r2SCAN predicts that MnRuAs (P6̄2m) has a Vzz(Mn) of -2.52 ×10²¹ V/m², a Mn quadrupolar asymmetry parameter ηQ of 0.68, a magnitude of the Mn quadrupole coupling constant of 20.1 MHz, a Mn NQR frequency ν_NQR (highest line) of 5.60 MHz, a Vzz(Ru) of 0.52 ×10²¹ V/m² and a Ru quadrupolar asymmetry parameter ηQ of 0.72.
r2SCAN predicts that Y2InSn2 (P4/mbm) has a Sn–Sn nearest-neighbor distance of 2.86 Å, a shortest In–Sn distance of 3.07 Å and a shortest Y–Sn distance of 3.08 Å.
r2SCAN predicts that Sr₃Ag₂O₅ (Immm) has an electronic density of states at the Fermi level N(EF) of 0.20 per eV per atom.
r2SCAN predicts that LiBe₂AsH₂ (P2₁/m) has an energy separation ΔE to the next valence band of 0.11 eV.
r2SCAN gives Ag₅ZnAl₆ (Cmmm) a σ_abs/V for a small spherical nanoparticle in water at λ = 400–700 nm of 14 μm²/μm³ and a σ_abs/V for a small spherical nanoparticle in water at λ = 700–1350 nm of 1.2 μm²/μm³.
r2SCAN gives EuPb (P4/mmm) a bulk modulus of 39 GPa.
r2SCAN+rVV10 predicts that C9H9CuIN3 (P-1) has a shear modulus of elasticity of 5.7 GPa, an elastic modulus of 15.1 GPa, a Poisson ratio of 0.31, a calculated density of 2.31 g/cc, an incompressibility K of 12.5 GPa and a universal elastic anisotropy index of 3.1.
r2SCAN shifted to the HSE06 gap predicts that HgF2 (Fm-3m) has an absorption threshold for vertical transitions at α = 10 μm⁻¹ of 4.53 eV, a direct-transition absorption coefficient α(589 nm) of 0.00 per μm and a η_max of an ideal 0.5 μm thick solar cell (direct transitions only) of 2.1 %.